DFT results

Formula & Space group & Case & Method & Result \\
\hline
Nb$_{8}$CN$_{3}$ & P$\bar{3}$m1, trigonal & O atom occupying a N lattice site (site 2 of 2), sublattice concentration 1/12 & HSE12 & density of states within about 0.4 eV of the Fermi energy 0.313 states/eV per atom \\
Pd$_{2}$Ge & P31m, trigonal & Pt atom occupying a Ge lattice site (site 2 of 2), sublattice concentration 1/9 & r2SCAN+D3(BJ)+SOC & density of states within about 0.4 eV of the Fermi energy 0.358 states/eV per atom \\
awaruite (Ni$_{3}$Fe) & - & Na atom occupying a Ni lattice site, sublattice concentration 1/24 & DFT-LDA & density of states within about 0.4 eV of the Fermi energy 1.013 states/eV per atom; spin polarization P close to the Fermi level -56.15 %; net spin magnetisation per cell 35.8 μB; largest on-site spin moment 2.789 μB \\
WGe$_{2}$ & I4/mmm, tetragonal & Pb atom occupying a W lattice site, doped with 20% lead & rev-vdW-DF2 & density of states within about 0.4 eV of the Fermi energy 0.403 states/eV per atom \\